Calculated properties

ordered Ta0.5Nb0.5C [R-3m] was studied in r²SCAN, where its formation energy per atom equals -0.67 eV per atom.
the scandium indium oxide Sc3In5O12 [R-3] was studied in r²SCAN, where its mass per unit volume equals 5.90 g/cm^3, its formation energy ΔE_cp relative to the most competing phases equals 22 meV atom⁻¹ and its cohesive energy per atom equals 5.49 eV per atom.
defect chalcopyrite Al2HgTe4 was studied in r2SCAN+rVV10, where its formation energy per atom equals -0.45 eV per atom.
A (111)-oriented surface of tantalum copper silicide TaCuSi [P4/nmm] was studied in r²SCAN, where its work function equals 4.80 eV.
Within r2SCAN+DMFT at 600 K, the magnesium cobalt oxide Mg3CoO4 [R-3m] (double counting: following, kelvin: 600) is found to have a share of the density of states projected onto magnetic ions at the poorer gap edge in dynamical mean-field theory (0 if there is no gap or a wide band sets it) of 68 %.
Within r2SCAN+U, NiPdB2O6 [R-3] is found to have a bulk modulus of 181 GPa.
Within r2SCAN+D4, Si6As8Se3 [P3m1] is found to have a total magnetic moment per atom of 0.00 Bohr magnetons per atom.
the magnesium vanadium oxide Mg4VO5 [P-3m1] was studied in r2SCAN+U, where its mass per unit volume equals 4.01 g/cm^3 and its formation energy ΔE_cp relative to the most competing phases equals 2 meV atom⁻¹.
Within r²SCAN, the (211) surface of LiCu2Sn [Pmmn] is found to have a γ_surf of 0.86 J/m².
Within Boltzmann equation in r2SCAN+rVV10, ordered Bi2Se1.5S1.5 [Pmc2_1] is found to have a wave-like tunneling fraction of the lattice thermal conductivity at room temperature from the Boltzmann transport equation with r2SCAN of 18.35 %, a mean ratio of phonon line width to phonon frequency at room temperature (DFT-BTE, r2SCAN) of 4.02 % and an average lattice thermal conductivity at room temperature from the Boltzmann transport equation with r2SCAN of 0.99 W/mK.
alpha-SeO2 was studied in r²SCAN, where its high-frequency dielectric constant ε_∞ (r2SCAN) equals 3.92.
Within r²SCAN, the Nb-Mo-Ru-Ga compound Nb3Mo2Ru2Ga2 [I4/mmm] (spin-orbit: if heavy) is found to have a ρ_ph(300 K) along the best-conducting direction (r2SCAN, SOC-corrected where applicable) of 20.54 μΩ-cm, a resistivity along the most resistive direction divided by that along the least resistive (r²SCAN, any spin-orbit correction included) of 5.38, a phonon-limited resistivity at 77 K from the Ziman formula (r2SCAN, including any spin-orbit correction) of 3.46 μΩ-cm, a temperature coefficient of the phonon-limited resistivity at room temperature (r2SCAN, with any spin-orbit correction) of 0.375 % per K, an electron transport relaxation time τ_tr at room temperature (Drude model, r2SCAN, incl. any SOC correction) of 13.4 fs and a bare plasma frequency from the r2SCAN functional, after any correction for spin-orbit effects of 3.60 eV.
Within Boltzmann equation in the hybrid HSE06+D3, the niobium rhenium sulfide NbReS4 [Pmma] (temperature: 300) is found to have an average lattice thermal conductivity at room temperature from the Boltzmann transport equation (HSE06) of 63.85 W/mK, a smallest eigenvalue of κ_lat (HSE06, phonon BTE, T = 300 K) of 7.16 W/mK, a max-to-min anisotropy ratio of the phonon thermal conductivity at room temperature from HSE06 BTE calculations of 14.82, a mean frequency-normalised phonon linewidth at room temperature from HSE06 Boltzmann transport of 0.16 % and a relative coherence contribution to the lattice thermal conductivity at room temperature (BTE, HSE06) of 0.09 %.
Within r2SCAN+D4, Y2C electride(10-14) surface [R-3m] is found to have a γ_surf of 1.04 J/m².
The (160) surface of Be2GeSiN4 [Pmc21] was studied in r²SCAN, where its γ_surf equals 2.00 J/m².
Within r2SCAN+rVV10, the manganese aluminum silicide MnAlSi [I4mm] is found to have a modulus of elasticity in shear of 156 GPa and an elastic modulus (E) of 368 GPa.
V2OF9 [P-1] (element: O) was studied in the Bethe-Salpeter equation for an X-ray absorption spectrum (on r2SCAN's bands), where its Bethe–Salpeter O 1s photoabsorption cross section at the lowest-energy peak equals 1.87 Mb.
The (100) surface of KMgPO4 [Pna21] was studied in r²SCAN, where its ionisation energy equals 5.36 eV.
Within r²SCAN, the Co-Ni-Be compound CoNiBe2 [P4/mmm] is found to have a ρ_ph(300 K) along the best-conducting direction (r2SCAN) of 4.51 μΩ-cm.
Zn3Li2Ge3O4N4 [P-4] (temperature: 300, mass of: Li, mass: 69.0) was studied in Boltzmann equation in PET-MAD, on a structure that the potential relaxed and DFT didn't, with Li's mass set to 69, where its MLIP-BTE ⟨κ_l⟩ at room temperature with one element assigned a different mass equals 15.13 W/mK, its largest principal value of the MLIP-BTE lattice thermal conductivity tensor at room temperature after mass substitution on one element equals 17.96 W/mK, its smallest eigenvalue of κ_lat (MLIP, phonon BTE, T = 300 K, one element's mass altered) equals 9.47 W/mK, its lattice thermal conductivity anisotropy ratio κ_max/κ_min at room temperature (BTE, machine-learned potential, one element's mass changed) equals 1.90, its isotopically pure κ_lat at room temperature (orientational average, phonon BTE, machine-learned force field, mass substitution on one element) equals 16.28 W/mK and its MLIP-BTE average phonon linewidth normalized by frequency at room temperature with mass substitution on one element equals 1.03 %.
Sn2Ga3InBe2As8(110) surface [P-4] was studied in r²SCAN (remark: may be polar), where its γ_surf equals 0.79 J/m².
the iron niobium oxide Fe5NbO10 [P-1] was studied in r2SCAN+U, where its bulk modulus equals 193 GPa.
Within r2SCAN with the gap of HSE06, with independent particles, cubic AlLaO3 is found to have a film extinction coefficient at 193 nm of 0.43 and a refractive index n of the film at 193 nm of 2.81.
Within r²SCAN, the barium strontium indium germanide BaSr3In8Ge15 [R3] is found to have a formation energy per atom of -0.27 eV per atom.